Task: estimate the PBEsol+D3(BJ) result for trigonal P$_{2}$Se$_{3}$ (space group P$\bar{3}$m1).
Answer: Voigt–Reuss–Hill shear modulus 31.08 GPa, Young's modulus (Voigt–Reuss–Hill average) 79.69 GPa, single-crystal elastic constant C11 141.7 GPa, single-crystal elastic constant C12 43.19 GPa, single-crystal elastic constant C13 29.96 GPa and single-crystal elastic constant C33 82.10 GPa

Q: What does PET-OMAD-S (machine-learned potential) give for tetragonal Ag$_{3}$RhSc$_{4}$ (space group P4/mmm)?
A: The Voigt–Reuss–Hill shear modulus is 33.00 GPa, the Young's modulus (Voigt–Reuss–Hill average) is 88.77 GPa, the single-crystal elastic constant C11 is 120.3 GPa, the single-crystal elastic constant C12 is 84.62 GPa, the single-crystal elastic constant C13 is 83.40 GPa and the single-crystal elastic constant C33 is 116.6 GPa.

Experimentally, CdTe (F-43m) has a shear modulus of 14 GPa (polycrystal, 298 K). Experimentally, CdTe (zincblende, F-43m) has a Young's modulus of 37 GPa.
Q: What does r2SCAN+rVV10 give for hexagonal CdTe?
A: The Voigt–Reuss–Hill shear modulus is 13.17 GPa, the Young's modulus (Voigt–Reuss–Hill average) is 35.78 GPa, the single-crystal elastic constant C11 is 60.48 GPa, the single-crystal elastic constant C12 is 35.47 GPa and the single-crystal elastic constant C13 is 28.84 GPa.

Task: estimate the SevenNet-0 (machine-learned potential) result for tetragonal Ti$_{2}$Sr$_{2}$P$_{2}$OF$_{2}$ (space group I4/mmm).
Answer: Voigt–Reuss–Hill shear modulus 39.59 GPa, Young's modulus (Voigt–Reuss–Hill average) 102.8 GPa, single-crystal elastic constant C11 205.3 GPa, single-crystal elastic constant C12 63.28 GPa, single-crystal elastic constant C13 51.09 GPa and single-crystal elastic constant C33 90.11 GPa

Task: estimate the r2SCAN result for tetragonal PdRu$_{3}$V$_{8}$ (space group P4/mmm) (remark: doubtful).
Answer: Voigt–Reuss–Hill shear modulus 101.0 GPa, Young's modulus (Voigt–Reuss–Hill average) 263.2 GPa, single-crystal elastic constant C11 379.9 GPa, single-crystal elastic constant C12 154.8 GPa, single-crystal elastic constant C13 153.1 GPa and single-crystal elastic constant C33 332.8 GPa

Task: estimate the EAM (force field) result for rhombohedral Cu$_{4}$Ni$_{3}$ (space group R3m).
Answer: Voigt–Reuss–Hill shear modulus 68.42 GPa, Young's modulus (Voigt–Reuss–Hill average) 176.4 GPa, single-crystal elastic constant C11 258.7 GPa, single-crystal elastic constant C12 95.15 GPa, single-crystal elastic constant C13 71.39 GPa and single-crystal elastic constant C33 263.2 GPa

Task: estimate the r2SCAN+D3(BJ) result for monoclinic AlSBr (space group P2$_{1}$/m) (in the AlSCl lattice).
Answer: Voigt–Reuss–Hill shear modulus 14.31 GPa, Young's modulus (Voigt–Reuss–Hill average) 36.85 GPa and Poisson's ratio (Voigt–Reuss–Hill average) 0.287

Q: What does r2SCAN give for orthorhombic PbCdCs$_{2}$ (space group Cmcm)?
A: The Voigt–Reuss–Hill shear modulus is 4.55 GPa, the Young's modulus (Voigt–Reuss–Hill average) is 12.00 GPa, the Poisson's ratio (Voigt–Reuss–Hill average) is 0.319, the longitudinal wave speed c$_{L}$ in a polycrystal is 1.839 km s⁻¹ and the transverse sound velocity v$_{t}$ of the polycrystalline aggregate is 0.947 km s⁻¹.

Q: What does MACE-MPA-0 (machine-learned potential) give for rhombohedral Au$_{2}$CoIrSc$_{4}$ (space group R$\bar{3}$m)?
A: The Voigt–Reuss–Hill shear modulus is 35.29 GPa, the Young's modulus (Voigt–Reuss–Hill average) is 95.82 GPa, the single-crystal elastic constant C11 is 164.7 GPa, the single-crystal elastic constant C12 is 91.04 GPa, the single-crystal elastic constant C13 is 81.68 GPa and the single-crystal elastic constant C33 is 170.4 GPa.

Q: What does SevenNet-l3i5 (machine-learned potential) give for orthorhombic Cu$_{3}$MnTe$_{2}$Se$_{2}$ (space group Cmm2)?
A: The Voigt–Reuss–Hill shear modulus is 9.54 GPa, the Young's modulus (Voigt–Reuss–Hill average) is 25.72 GPa, the Poisson's ratio (Voigt–Reuss–Hill average) is 0.348, the longitudinal wave speed c$_{L}$ in a polycrystal is 2.642 km s⁻¹, the transverse sound velocity v$_{t}$ of the polycrystalline aggregate is 1.277 km s⁻¹ and the Θ$_{D}$ (elastic) is 149.5 K.

Task: estimate the r2SCAN+D3(BJ) result for HfZrSeO5 (space group Pm).
Answer: Voigt–Reuss–Hill shear modulus 37.91 GPa, Young's modulus (Voigt–Reuss–Hill average) 97.29 GPa and Poisson's ratio (Voigt–Reuss–Hill average) 0.283

Task: estimate the MEAM (force field) result for MoPd7 (space group I4/mmm).
Answer: Voigt–Reuss–Hill shear modulus 55.56 GPa, Young's modulus (Voigt–Reuss–Hill average) 153.1 GPa, single-crystal elastic constant C11 248.7 GPa, single-crystal elastic constant C12 184.3 GPa, single-crystal elastic constant C13 189.4 GPa and single-crystal elastic constant C33 252.6 GPa

Task: estimate the SevenNet-l3i5 (machine-learned potential) result for orthorhombic ordered HgSe$_{0.6}$Te$_{0.4}$ (space group Imm2).
Answer: Voigt–Reuss–Hill shear modulus 11.58 GPa, Young's modulus (Voigt–Reuss–Hill average) 31.50 GPa, Poisson's ratio (Voigt–Reuss–Hill average) 0.361, longitudinal wave speed c$_{L}$ in a polycrystal 2.666 km s⁻¹, transverse sound velocity v$_{t}$ of the polycrystalline aggregate 1.244 km s⁻¹ and Θ$_{D}$ (elastic) 129.8 K

Task: estimate the PET-OMat-S (machine-learned potential) result for tetragonal PbAu$_{4}$ (space group I4/mmm).
Answer: Voigt–Reuss–Hill shear modulus 4.86 GPa, Young's modulus (Voigt–Reuss–Hill average) 14.20 GPa and Poisson's ratio (Voigt–Reuss–Hill average) 0.460

Task: estimate the SevenNet-l3i5 (machine-learned potential) result for tetragonal CuPt$_{4}$Cr$_{3}$ (space group P4/mmm) (remark: not the ground state).
Answer: Voigt–Reuss–Hill shear modulus 78.09 GPa, Young's modulus (Voigt–Reuss–Hill average) 201.7 GPa, single-crystal elastic constant C11 284.2 GPa, single-crystal elastic constant C12 83.58 GPa, single-crystal elastic constant C13 115.9 GPa and single-crystal elastic constant C33 250.3 GPa

Q: What does SevenNet-0 (machine-learned potential) give for trigonal Ni$_{4}$Co$_{5}$Al (space group P3m1)?
A: The Voigt–Reuss–Hill shear modulus is 64.05 GPa, the Young's modulus (Voigt–Reuss–Hill average) is 170.9 GPa, the single-crystal elastic constant C11 is 253.3 GPa, the single-crystal elastic constant C12 is 156.3 GPa, the single-crystal elastic constant C13 is 107.5 GPa and the single-crystal elastic constant C33 is 297.9 GPa.